Formula & Space group & Case & Theory & Result & experiment \\
\hline
kagome iron monostannide & P6/mmm, hexagonal & - & r2SCAN meta-GGA & density 7.90 g/cm³; energy above competing phases 72 meV/atom; cohesive energy 3.87 eV/atom; states at Fermi level 0.45 per eV per atom & - \\
Cu3ZnTi24Se48Br & Pm & - & r2SCAN+rVV10 & density 4.79 g/cm³; energy above competing phases 30 meV/atom; cohesive energy 4.63 eV/atom; states at Fermi level 0.36 per eV per atom & - \\
sodium fluoride & P6$_3$/mmc, hexagonal & - & r2SCAN+rVV10 & density 2.91 g/cm³; energy above competing phases 24 meV/atom; cohesive energy 3.97 eV/atom & NaF (Fm-3m): cohesive energy = 182 kcal/mol (six-coordinate structure); NaF (NaCl structure, Fm-3m): density = 2.802 g/cm³ \\
intermetallic Ca$_2$ScRu$_2$ & I4/mmm, tetragonal & - & r2SCAN meta-GGA & density 4.91 g/cm³; energy above competing phases 193 meV/atom; cohesive energy 4.21 eV/atom; states at Fermi level 0.86 per eV per atom & - \\
TiCuSi (titanium copper silicide) & I4/mmm, tetragonal & - & r2SCAN meta-GGA & density 5.63 g/cm³; energy above competing phases 8 meV/atom; cohesive energy 4.98 eV/atom; states at Fermi level 0.33 per eV per atom & - \\
CoGa$_3$Si$_2$O$_{10}$ & P2$_1$2$_1$2, orthorhombic & - & r2SCAN meta-GGA & density 4.45 g/cm³; energy above competing phases 48 meV/atom; cohesive energy 5.46 eV/atom & - \\
KBa7MgAl12SbO24 & R3m & - & r2SCAN meta-GGA & density 3.42 g/cm³; cohesive energy 5.91 eV/atom & - \\
Sr26SiO27 & R3m & - & r2SCAN meta-GGA & density 4.90 g/cm³; energy above competing phases 69 meV/atom; cohesive energy 5.28 eV/atom & - \\
TaAu2 & Immm & - & r2SCAN meta-GGA & density 18.57 g/cm³; cohesive energy 4.99 eV/atom; states at Fermi level 0.33 per eV per atom & - \\
Ag5IF4 & C2/m & - & r2SCAN meta-GGA & density 7.44 g/cm³; energy above competing phases 10 meV/atom; cohesive energy 2.89 eV/atom & - \\
Hf2Zr2Tl2C3 & P-3m1 & no spin & r2SCAN meta-GGA & density 10.84 g/cm³; cohesive energy 6.43 eV/atom; states at Fermi level 0.416 per eV per atom & - \\
Zr$_{11}$O$_6$ (zirconium oxide) & P31m, trigonal & - & r2SCAN meta-GGA & density 6.75 g/cm³; energy above competing phases 79 meV/atom; cohesive energy 6.70 eV/atom; states at Fermi level 0.38 per eV per atom & - \\
Sr3Ga3Ge2TaO14 & P321 & - & r2SCAN meta-GGA & density 5.42 g/cm³; energy above competing phases -19 meV/atom; cohesive energy 5.58 eV/atom & - \\
BaPd$_4$Al$_2$Si$_2$ (barium palladium aluminum silicide) & P4/mmm, tetragonal & - & r2SCAN meta-GGA & density 7.17 g/cm³; cohesive energy 4.66 eV/atom; states at Fermi level 0.375 per eV per atom & - \\
intermetallic LiMnPt$_2$ & I4/mmm, tetragonal & - & r2SCAN meta-GGA & density 13.38 g/cm³; energy above competing phases 31 meV/atom; cohesive energy 4.71 eV/atom; states at Fermi level 0.32 per eV per atom & - \\
Ga2O3 & Pnma & - & DFT (PBEsol) & density 5.91 g/cm³; energy above competing phases -315 meV/atom & Ga2O3 (α, R-3c): density = 6.44 g/cm³ (X-ray density) \\